Computed values

| compound | space group | system | method | remark | result |
|---|---|---|---|---|---|
| NiAs/InP(110) Schottky contact | - | - | DFT (r2SCAN) | - | interface energy 0.677 J/m² |
| bilayer Hg3AsSe4I | - | - | r2SCAN+rVV10 | this method failed a lab check: normal stiffness | normal stiffness 43.9 GPa/nm |
| film of β-MoTe2(001) on hexagonal K3Sb(10-10), fit 2 | - | - | r2SCAN+rVV10 | this method failed a lab check: work of separation | work of separation 0.394 J/m² |
| Hf3P | #82 | (310)-oriented surface | DFT (r2SCAN) | - | surface energy 2.1 J/m² |